First-principles data

Crystal & Space group & System & Theory & Remark & Result \\
\hline
BaSrNCl & #160 & K dopant on a Sr site, 1 in 7 & TASK & - & M$_{tot}$ per cell 0.994 Bohr magnetons; largest on-site spin moment 0.203 Bohr magnetons \\
K$_{2}$MgC$_{2}$O$_{6}$ & #166 & Ag dopant on a Mg site, 1 in 4 & DFT (PBEsol) & doubtful: the moment doesn't fit the electron count, so bands are partly filled on this k-mesh & M$_{tot}$ per cell 0.777 Bohr magnetons; largest on-site spin moment 0.246 Bohr magnetons \\
Sn$_{3}$F$_{8}$ (tritin octafluoride) & #14 & As dopant on a Sn site (6-fold site), 1 in 12 & r2SCAN meta-GGA & - & M$_{tot}$ per cell 1 Bohr magnetons \\
In$_{4}$GaAl$_{2}$As$_{7}$ & #8 & neutral As vacancy defect (site 4 of 7), 42-atom cell & DFT (PBEsol) & doubtful & M$_{tot}$ per cell 0.216 Bohr magnetons; largest on-site spin moment 0.022 Bohr magnetons \\
Sr$_{2}$SnO$_{4}$ (strontium orthostannate) & #64 & Mn dopant on a Sn site, 1 in 4 & BEEF-vdW & - & M$_{tot}$ per cell 3 Bohr magnetons; largest on-site spin moment 2.717 Bohr magnetons \\
α-yttrium fluorosulfide & #129 & As dopant on a S site, 1 in 8 & DFT (PBEsol) & doubtful: the moment doesn't fit the electron count, so bands are partly filled on this k-mesh & M$_{tot}$ per cell 0.556 Bohr magnetons; largest on-site spin moment 0.234 Bohr magnetons \\
Y$_{2}$C$_{3}$N$_{6}$ & #12 & Mn dopant on an Y site, 25% Mn & BEEF-vdW & - & M$_{tot}$ per cell 4 Bohr magnetons; largest on-site spin moment 3.847 Bohr magnetons \\
SrSiO$_{3}$ (strontium metasilicate) & #221 & Nb dopant on a Si site, 1 in 8 & SCAN & - & M$_{tot}$ per cell 1 Bohr magnetons; largest on-site spin moment 0.761 Bohr magnetons \\
MgCd$_{2}$SSe$_{2}$ & #44 & As dopant on a Se site, 1 in 10 & DFT-LDA & doubtful: the moment doesn't fit the electron count, so bands are partly filled on this k-mesh & M$_{tot}$ per cell 0.840 Bohr magnetons; largest on-site spin moment 0.456 Bohr magnetons \\
BGe5N8 & Cc & middle pair & PBEsol+D3 & doubtful: the moment doesn't fit the electron count, so bands are partly filled on this k-mesh & M$_{tot}$ per cell 1.5 Bohr magnetons; largest on-site spin moment 0.225 Bohr magnetons \\
V$_{2}$CrGaO$_{6}$ & #146 & neutral vanadium vacancy defect (site 2 of 2), 40-atom cell & r2SCAN meta-GGA & - & M$_{tot}$ per cell 1 Bohr magnetons; largest on-site spin moment 2.473 Bohr magnetons \\
Na2ThF6 & P321 & S substituting for F (3-fold site), 1 in 18 & r2SCAN+D3(BJ)-ATM & - & M$_{tot}$ per cell 1 Bohr magnetons; largest on-site spin moment 0.724 Bohr magnetons \\
D019 Ni$_{3}$In & - & Na dopant on an In site, 1 in 6 & HSE03 & doubtful & M$_{tot}$ per cell 10.49 Bohr magnetons \\
Lu$_{2}$Ge$_{2}$O$_{7}$ (lutetium pyrogermanate) & #12 & Cl dopant on an O site (site 3 of 3), 1 in 21 & WC & - & M$_{tot}$ per cell 1 Bohr magnetons; largest on-site spin moment 0.412 Bohr magnetons \\
orthorhombic cadmium stannate & - & Mo dopant on a Sn site, 1 in 4 & WC & doubtful: the moment doesn't fit the electron count, so bands are partly filled on this k-mesh & M$_{tot}$ per cell 1.519 Bohr magnetons; largest on-site spin moment 1.190 Bohr magnetons \\
antiperovskite MgCo$_{3}$C & - & Li dopant on a Mg site, 1 in 8 & r2SCAN meta-GGA & doubtful & M$_{tot}$ per cell 13.78 Bohr magnetons \\